First-principles data

Crystal; Space group; Method; States at the Fermi level [per eV per atom]
Mo₂Al; P-3m1; r2SCAN meta-GGA; 0.47
Sc₂Ru₄Ga₃; C2/m; r2SCAN meta-GGA; 0.35
ordered YTe₀.₇₅Se₀.₂₅; R-3m; r²SCAN+rVV10; 0.42
Ag₂Co₂F₇; I4₁/amd; r²SCAN+U; 0.50
Cu3In; Pmmn; r2SCAN meta-GGA; 0.30
Ni₃Au₂Zn₄; C2/m; r2SCAN meta-GGA; 0.42
Bi2ScIrO8; Cmmm; r2SCAN meta-GGA; 0.25
Mg4Zn2In; R-3m; r2SCAN meta-GGA; 0.38
Ba₃Sr₃ZnIn₂; P-62m; r2SCAN meta-GGA; 0.90
Cu2VSe4; P-42m; r²SCAN+rVV10; 0.77
Mg3Rh5P2; P4/mbm; r2SCAN meta-GGA; 0.28
Ta₅GaB₂; I4/mcm; r2SCAN meta-GGA; 0.41